Simulation summary

[PBEsol (partly with r²SCAN force constants) + T-matrix and Boltzmann transport] wurtzite GaN (space group P63mc), Mo on Ga's site, charge +3, no free-carrier scattering, 1e20 defects/cm³ (remark: the same calculation in r2SCAN missed its lab check on dopants that give free carriers; the defect's scattering is probably a little low; from a small supercell, whose images affect the defect strongly): average inverse relaxation time for phonon-defect scattering at 1 THz (force-constant change ΔK only) = 0.069 ns⁻¹, average inverse relaxation time for phonon-defect scattering at 1.5 THz (force-constant change ΔK only) = 0.37 ns⁻¹, average inverse relaxation time for phonon-defect scattering at 2 THz (force-constant change ΔK only) = 1.3 ns⁻¹, average inverse relaxation time for phonon-defect scattering at 3 THz (force-constant change ΔK only) = 7.8 ns⁻¹, average inverse relaxation time for phonon-defect scattering at 4 THz (force-constant change ΔK only) = 47 ns⁻¹, average inverse relaxation time for phonon-defect scattering at 6 THz (force-constant change ΔK only) = 86 ns⁻¹
[HSE06 hybrid DFT] Zr-doped o-HfO2 (Pca2₁) at 75% of the cation sites, with the dopants layered in successive adjacent cation planes perpendicular to b, at zero stress, Zr24Hf8O64 supercell without domain walls, tensor axes: 1 long axis, 3 along P (P = 0 in fluorite) (remark: not checked against measurements): second-order elastic constant C44 = 92 GPa, second-order elastic constant C55 = 86 GPa, second-order elastic constant C66 = 126 GPa
[r2SCAN meta-GGA] disilicon dinitride oxide (space group Cmc2_1), antisite O on the N sublattice adjacent to a F dopant on an O site, q = 0: N Bader charge (one atom, 3.2 Å from the defect center) = -2.31 e, N Bader charge (one atom, 3.3 Å from the defect center) = -2.29 e, O Bader charge (one atom, 3.4 Å from the defect center) = -1.64 e, N Bader charge (one atom, 3.6 Å from the defect center) = -2.30 e, Si Bader charge (one atom, 3.7 Å from the defect center) = 3.15 e, N Bader charge (one atom, 4.0 Å from the defect center) = -2.30 e
[r²SCAN+rVV10] otherwise H-covered Si(001)-2×1, reaction F* + H* → HF(g) (recombinative desorption) at the two atoms of one dimer (Si-F and Si-H), 2.36 nm² cell (remark: its k-points omit Γ, so the gap may be too wide; the saddle may be that of another motion): computed energy gap of the thin slab including surface states at the reaction's saddle point = 1.28 eV
[optB88-vdW//rev-vdW-DF2] the reaction MoF4* → MoF3* + F* on Si-terminated Mo5Si3(110) (remark: the same calculation in rev-vdW-DF2 missed its lab check; the saddle is mainly another motion than the bond's breaking; further bonds break past the saddle): activation barrier relative to the adsorbed reactant = 0.26 eV
[transition-state theory on CCSD(T)//PBE0-D3(BJ)] gas-phase reaction HfEt(NMe2)3 → HfH(NMe2)3 + C2H4 (remark: not checked against measurements): log10(k∞/s⁻¹) at 200 °C = -3.9, log10(k∞/s⁻¹) at 300 °C = -1.0, log10(k∞/s⁻¹) at 400 °C = 1.1
[RPBE on rescaled r²SCAN geometries] nickel monosilicide (space group Pnma), isolated [100] wire in vacuum, 1.19 nm in diameter,, 48-atom Ni24Si24 repeat unit (remark: not checked against measurements): per-atom excess energy E_exc vs. bulk (0 K) = 0.391 eV atom⁻¹, excess energy per unit nominal surface area at 0 K = 1.52 J/m^2
[DFT (PBEsol)] perovskite SrTiO3 with 1 Hf for Ti in 4 formula units, (111) film at +2% biaxial strain, space group P1, pseudocubic axes a ≤ b ≤ c (remark: not checked against measurements; for one orientation of the dopants; the cell is polar, so this may be a frozen ferroelectric's response; omits the quantum motion that keeps real SrTiO3 non-polar; includes local shifts around the defects): polarization estimated from nominal ionic charges = 16.6 μC cm⁻²
[HSE06 on r²SCAN geometries] amorphous In-Ga-Zn oxide (In:Ga:Zn = 3:2:1), Ga atom (neighbours O at 1.84, 1.85, 1.89 and 1.97 Å; nearest metal In at 3.15 Å; 7.52 Å from the defect) at an O vacancy (charge +1; the missing O was bonded to 1 In, 1 Ga and 1 Zn; nearest metals Zn at 2.1 Å, In at 2.4 Å, Ga at 2.4 Å, Ga at 2.6 Å and Zn at 3.2 Å) (remark: a learned potential made the glass; this form is never the stable one in HSE06): s-orbital spin population in the atom's PAW sphere = 0.003 electrons, p contribution to the atom's net spin in its projector augmented-wave (PAW) sphere = 0.005 electrons, spin-up minus spin-down d occupation in the atom's PAW sphere = 0.001 electrons
[r2SCAN meta-GGA] theta-aluminium oxide, V_{Al}-mediated Ge_{Al} diffusion, path: the lowest for long-range travel along one line, charge -2 (remark: not checked against measurements): lowest eigenvalue of the saddle-point elastic dipole tensor relative to the orientation-averaged ground state (positive for lattice expansion) = -7.8 eV, intermediate principal value of the saddle-point elastic dipole tensor relative to the orientation-averaged ground state (positive = expansive) = -4.6 eV, highest principal value of the activation elastic dipole tensor (saddle point minus orientation-averaged ground state, positive for expansion) = 7.3 eV
[r2SCAN meta-GGA] monoclinic hafnium dioxide (space group P2_1/c), Rh interstitial defect, charge +1, atom: Hf with 7 O at 2.08 to 2.24 Å and 1 Rh at 2.51 Å, 2.5 Å from the defect: net Bader charge on Hf in the ground state = 2.57 e, change in Hf Bader charge relative to the perfect crystal = -0.08 e
[HSE06 on r²SCAN+rVV10 geometries] layered hexagonal ZnO (constrained planar) with 50% of the cations replaced by Mg in complete columns along the c axis, Zn24Mg24O48 supercell, cell shape and volume relaxed to zero stress (remark: not checked against measurements): VBM relative to wurtzite, aligned at the anions = 0.57 eV, ΔCBM vs. wurtzite, anion alignment = 0.14 eV